Calculated properties

Q: What does r2SCAN meta-GGA give for LaBC5 (space group Pm, no. 6)?
A: The enthalpy of formation is -0.13 eV atom⁻¹.

Q: What does HSE06 hybrid DFT give for B2O3 (space group Fmm2, no. 42)?
A: The calculated bandgap is 7.20 eV.
As measured, B2O3 (amorphous) has an optical gap of 7.2 eV (UV absorption edge).